Calculated properties

r2SCAN+rVV10 gives monoclinic C8H4Br6 (#14) a DOS effective mass m_d* of the conduction band of 2.2 m_e, an effective density of states for electrons at T = 300 K of 8.3e+19 per cm³, a spacing of the two lowest CBs of 0.07 eV, an effective mass (holes) of 2.4 m_e, a hole density-of-states effective mass of 3.8 m_e and an effective DOS N_v (T = 300 K) of 1.9e+20 per cm³.
r2SCAN+rVV10 gives Ba2SrCa3Te6 (C2/m) a DOS effective mass m_d* of the conduction band of 0.80 m_e, an effective density of states for electrons at T = 300 K of 1.8e+19 per cm³, a spacing of the two lowest CBs of 0.46 eV, an effective mass (holes) of 0.61 m_e, a hole density-of-states effective mass of 0.66 m_e and an effective DOS N_v (T = 300 K) of 1.3e+19 per cm³.